Simulation summary

1. lanthanum vanadium oxide (La<sub>3</sub>VO<sub>6</sub>) (space group Cmc2<sub>1</sub>): r²SCAN+U O 2p orbital occupancy per atom 4.8, VBM-referenced center of mass of the occupied O 2p partial DOS -3.98 eV
2. zirconium selenide (Zr<sub>3</sub>Se<sub>4</sub>) (space group Cmmm): r²SCAN Re ε<sub>r</sub> at 633 nm wavelength -4.1, optical dielectric constant (imaginary part, 633 nm) 4.5